Computed values

| formula | system | method | remark | (+2/+1) charge transition level above the VBM of β-Ga2O3 [eV] | (+1/0) charge transition level above the VBM of β-Ga2O3 [eV] |
|---|---|---|---|---|---|
| near-interfacial V_O center in the Al2O3 (amorphous)/β-Ga2O3(-201) stack | 6.0 Å into the β-Ga2O3 from interface 2, at a site bonded to 4 Ga | TASK | one site in one model; a metastable level in HSE06; the same calculation in HSE06 missed its lab check | 3.61 | 1.84 |